Calculated properties

Within r2SCAN+U+rVV10, NaAgMoBr$_{6}$ (space group No. 163) is found to have a J$_{s}$ of 0.093 T.